Compound  System  Method  Remark  Result
amorphous-phase HfO2  one Ar atom  r2SCAN+rVV10  not checked against measurements; a learned potential made the glass  solution energy at the lowest site (from the free gas, negative if bound, median over 5 cells) 1.58 eV; solution energy at the lowest site with zero-point energy (from the free gas, negative if bound, median over 5 cells) 1.62 eV
interstitial F at the asymmetric 52.2° grain boundary (3 -4 0)/(2 -11 10) (Σ75) in bcc Mo  site ranked 3 of 129 from the most stable by a learned potential, 0.67 solute atoms per nm²  LAK + Landauer transport  the same calculation in r2SCAN missed its lab check on pure metals' clean boundaries  specific resistance added to the clean boundary's 0.028 fΩ m²; specific resistance 1.03 fΩ m²; mean electron reflection probability (incident from the (3 -4 0) grain) 54.2 %; mean electron reflection probability (incident from the (2 -11 10) grain) 53.5 %; Landauer conductance per area 0.5243 ×10¹⁵ S/m²